{"formula": "rhombohedral ordered In0.6Al0.4P0.6As0.4", "sg": "R3m", "case": "at 1.5 GPa", "xc": "HSE", "theoretical energy band gap [eV]": 1.56}